Computed values

PET-OMat-S (machine-learned potential) gives ordered In<sub>0.5</sub>Al<sub>0.25</sub>Ga<sub>0.25</sub>N in No. 82 (superlattice with 3/3 periodicity) a volume of 13.4 Å3/atom.
PBEsol gives YAl<sub>2</sub>SiGe in No. 156 (superlattice with 1/1 periodicity) a volume of 20.0 Å3/atom.
PET-MAD-S 1.6+D3(BJ) (machine-learned potential) gives Ti<sub>2</sub>PdPtGeSi in No. 115 (superlattice with 2/2 periodicity) a volume of 16.8 Å3/atom.
PBE predicts that ordered Mg<sub>0.5</sub>Zn<sub>0.5</sub>S<sub>0.5</sub>Se<sub>0.25</sub>Te<sub>0.25</sub> in No. 1 (superlattice with 2/2 periodicity) has a volume of 24.8 Å3/atom.